r2SCAN gives interstitial hydrogen (H_i) in HfZrCN [P4/mmm] a change of the cell's net moment with one H atom added of 0.00 μB.

r2SCAN predicts that interstitial H in Ni3Ga3Ge4 [Im-3m] has a change of the cell's net moment with one H atom added of 0.00 μB.